low-density amorphous InGaZnO₄ (4.75 g/cm³), O atom (neighbours Zn at 1.90 Å (which has 3 O), Ga at 1.94 Å (4 O), Zn at 1.98 Å (4 O), In at 2.48 Å (6 O)), defect-free, melt-quenched sample 2 by HSE06 ΔSCF on r2SCAN geometries (remark: not checked against measurements; a learned potential made the glass) -> EB(O 1s) − ⟨EB(O 1s, defect-free film)⟩ 0.47 eV
the reaction SiBr3CH3* → SiBr3* + CH3* on Si-terminated tetragonal MoSi2(112) by r2SCAN+rVV10//rev-vdW-DF2 (remark: the same calculation in rev-vdW-DF2 missed its lab check) -> ETS − EIS, with the adsorbed reactant as initial state 1.80 eV, apparent activation barrier, referenced to the gas-phase reactant 1.24 eV
α-cristobalite SiO₂(101) slab terminated by 2.4 Me3SiO and 2.4 OH groups per nm² of surface, Cl atom (bonded to Hf; accepting an H bond from O; one of 4 alike) of intact adsorbed HfCl4, adsorbed at an areal density of 0.61/nm² by r2SCAN on r2SCAN+rVV10 geometries (remark: one of several forms of this termination) -> atoms-in-molecules (AIM) charge on Cl in the ground state -0.65 e, net Bader charge of the core-ionized chlorine atom, core-hole charge included 0.06 e, Bader electrons gained by the adsorbate upon core-hole creation (overestimates the charge transfer) 0.13, peak-to-peak variation of the initial-state chlorine 2p3/2 shift among like atoms 0.44 eV
WOI₂* → WI₂* + O* on W(110) by harmonic transition-state theory on rev-vdW-DF2 (remark: this method missed its lab check on barriers; a bond is so stretched that an adsorbate may be little more than its pieces; further bonds break past the saddle) -> log10 of the reverse rate constant in s⁻¹ at 300 °C, per site at unit coverages -0.3
hydroxylated monoclinic HfO2(-111), with 2.3 terminal OH and 2.3 bridging OH per nm², intact adsorbed AlMe2(OiPr), coverage 0.76 per nm² by r2SCAN on r2SCAN+rVV10 geometries -> ΔE_vac (adsorbate-covered minus adsorbate-free surface) -0.03 eV
N on O's site with added H near the interface of amorphous Al2O3 on amorphous InGaZnO4, 2.7 Å into the amorphous InGaZnO4 from interface 2 by HSE06 hybrid DFT (remark: one site in one model; includes a wider rearrangement of the stack; an unsure charge correction; its depth differs with its charge; not checked against measurements) -> hydrogen binding energy with respect to interstitial H 4.7 Å into amorphous InGaZnO₄ (positive = bound), Fermi level at the valence-band maximum of amorphous InGaZnO₄ -0.28 eV, Eb(H) referenced to H interstitial 4.7 Å inside a-InGaZnO₄, bound > 0, EF = midgap of a-InGaZnO₄ -0.16 eV
HCOOH adsorbed on Si(100)-(2×1), with one NH2 and one H on each dimer, and every NH2 on the same side of the row, coverage 0.85 per nm², intact by r2SCAN+rVV10 (remark: at best metastable, as a reacted form is lower in r2SCAN+rVV10) -> d_min(H···N) for O-H···N hydrogen bonds donated by the adsorbate 1.63 angstrom, largest-magnitude change in O-H bond length on adsorption (signed) 0.064 angstrom, largest-magnitude change in C-O bond length on adsorption (signed) -0.034 angstrom, largest-magnitude change in C-H bond length on adsorption (signed) 0.004 angstrom
the reaction AlI3* → AlI2* + I* on Mo(111) by RPBE//rev-vdW-DF2 (remark: it probably has a faster way to split) -> ETS − EIS, with the adsorbed reactant as initial state 0.05 eV, apparent activation barrier, referenced to the gas-phase reactant -3.32 eV
CaCo₂Si₂ [I4/mmm] by r2SCAN + Boltzmann transport (remark: this method missed its lab check) -> λa at 295 K, electron mean free path from (ρλ)_a/ρph,a 13.6 nm, phonon-limited electron mean free path at 295 K along the c axis, calculated as ρλ divided by the phonon-limited resistivity 15.4 nm, electron mean free path along [100], weighted by contribution to the current, at 295 K 14.4 nm, c-axis electron mean free path at 295 K (current-weighted average) 16.0 nm
CoSi₂ [Fm3̄m], diffusion of interstitial Pt by PBEsol on r2SCAN geometries (remark: not checked against measurements) -> migration barrier in all three dimensions 3.13 eV, solution energy at the highest saddle point, relative to bulk Pt 2.56 eV
monoclinic ZrO₂, O monovacancy complexed with the H interstitial, charge 0, at a 3-fold site of O, C1 symmetry, local vibrational mode: the 2nd highest of 2 by r2SCAN meta-GGA (remark: the H fills the vacancy) -> proportion of the vibrational mode's kinetic energy localised on the hydrogen of the defect 0.96
gaseous CCl2Br2, name: dibromodichloromethane by B2GP-PLYP-D3(BJ)//ωB97X-D3(BJ) (remark: not checked against measurements; spin-contaminated) -> anion VDE 3.06 eV
silicon dangling bond back-bonded to one oxygen and two germanium atoms near the interface of HfO₂/SiO₂ on Si₀.₇₅Ge₀.₂₅(001) biaxially strained to match silicon, 0.4 Å into the Si0.75Ge0.25 from interface 4, the lower (001) face of Si0.75Ge0.25 against SiO2, total charge 0, reaction: Si-F + H2O → Si-OH + HF by r2SCAN+rVV10 (remark: one path at one site in one model; not checked against measurements) -> forward reaction barrier 2.51 eV, Ea,rev 0.41 eV, reaction energy, ΔE 2.09 eV
the aqueous conversion of [Mo(OH)4(H2O)2] (distorted octahedral, triplet) to [MoO(OH)2(H2O)2] (square pyramidal, singlet), balanced by liquid water by r2SCAN-D4/SMD//B3LYP-D4 with no outer waters (remark: not checked against measurements) -> change in standard Gibbs free energy at 25 °C 43.4 kJ/mol
Ru(Me-amd)2(CO)2 adsorbed on Ru(0001) precovered with 5.0 O per nm², 1.59 nm² cell, Me-amd: N,N'-dimethylacetamidinate by optB88-vdW//rev-vdW-DF2 (remark: the same calculation in rev-vdW-DF2 missed its lab check on clean surfaces) -> adsorption energy (negative values indicate binding) -2.92 eV, change in adsorbate binding energy from the clean surface (positive = weakened, negative = strengthened) 0.58 eV
Mg and Zr co-doped wurtzite GaN (25% and 25% of cation sites, respectively), 0 GPa, one Ga₂₄Mg₁₂Zr₁₂N₄₈ quasirandom supercell, lowest of the unconstrained ferroelectric switching paths found, 48 formula units by HSE06 on r2SCAN+rVV10 geometries -> calculated bandgap (at the transition state) 2.7 eV
Heusler Ni2ZrIn [Fm-3m], r2SCAN structure by r2SCAN + Boltzmann transport with a constant mean free path (remark: this method missed its lab check; the mean Hall coefficient's sign depends on the scattering that is assumed; the bands' parts of the mean Hall coefficient nearly cancel, so unequal scattering could change even its sign) -> ordinary low-field Hall coefficient RH at 295 K (negative for electrons) 0.002 ×10⁻¹⁰ m³/C
Ni₂SnP [Pnma], structure optimized with r2SCAN, axes chosen so that a > c > b by LAK + Boltzmann transport with a constant mean free path (remark: the same calculation in r2SCAN missed its lab check; so anisotropic that a polycrystal's value can lie far from the mean) -> 295 K Hall concentration (unsigned, from the mean Hall coefficient) 4.05 ×10²² cm⁻³, Hall-effect mobility at 295 K per nm of carrier mean free path 0.990 cm²/(V s)
amorphous In-Ga-Zn-O (In:Ga:Zn = 1:3:6), O atom (neighbours Ga at 1.87 Å (which has 4 O), Ga at 1.91 Å (4 O), Ga at 1.91 Å (4 O)), defect-free, melt-quenched sample 3 by r2SCAN ΔSCF (remark: not checked against measurements; a learned potential made the glass) -> EB(O 1s) − ⟨EB(O 1s, defect-free film)⟩ 0.78 eV
adsorbed TiI₄ on amorphous Al₂O₃ at an OH coverage of 7.2 groups per nm², molecular adsorption, coverage 0.90 nm⁻² by r2SCAN+rVV10 (remark: partly dissociated, with a bond stretched by over 18%; one small patch, and a learned potential made the glass; the surface is metastable, as it has a lower form; a bond of the surface opens) -> E_def,surf 3.14 eV, ΔE_def of the adsorbate 2.41 eV, interaction energy of the deformed adsorbate and surface -7.30 eV, ΔEc,nl on adsorption (nonlocal dispersion term) -0.72 eV, ΔZPVE upon adsorption 0.01 eV, highest harmonic vibrational frequency of the adsorbate 322 cm^-1
N₂O on the (111) surface of iridium by r2SCAN+rVV10//rev-vdW-DF2 (remark: the same calculation in rev-vdW-DF2 missed its lab check on binding energies) -> G_ads (harmonic), 10 Pa, 200 °C 0.41 eV, G_ads (harmonic), 10 Pa, 300 °C 0.66 eV, G_ads (harmonic), 10 Pa, 400 °C 0.90 eV
HBr adsorption complex on O-terminated TiN(111), with the O overlayer continuing the N sublattice at 1 ML and one third of its atoms bonded to H, molecular adsorption, coverage 1.08 nm⁻² by r2SCAN+rVV10 (remark: not checked against measurements; an idealized termination; at best metastable, as a reacted form is lower in r2SCAN+rVV10) -> E_ads (negative for stable adsorption) -0.29 eV
zinc-blende SiGe [F-43m], vacancy of Ge next to interstitial F, an ordered alloy, charge -2, spin 1/2, about Cs symmetry, nucleus: Si with 1 F at 1.62 Å and 3 Si at 2.33 to 2.34 Å, part of the defect, 4.12 Å from the atom with the most spin by PBEsol on HSE06 geometries (remark: the isotropic part lacks core polarization) -> ²⁹Si isotropic hyperfine coupling constant -0.32 MHz, anisotropic ²⁹Si hyperfine constant b (A∥ = a + 2b) -0.59 MHz
4H-SiC [P6₃mc], P incorporated on the Si sublattice complexed with a C monovacancy, minimum-energy configuration at every charge state by HSE06 hybrid DFT (remark: a charge isn't stable at this strain; not checked against measurements) -> formation enthalpy change of the defect in charge state 0 with +2% equibiaxial strain in the (001) plane 409 meV